DFT results

1. PbCdOCl2 [P21/c]: DFT (r2SCAN) B/G ratio 2.28, speed of sound (longitudinal) 2.87 km s⁻¹, transverse elastic wave velocity v_t 1.51 km s⁻¹, mean acoustic wave velocity 1.69 km s⁻¹, Debye temperature (Θ_D) 177 K, minimum lattice thermal conductivity 0.41 W/m-K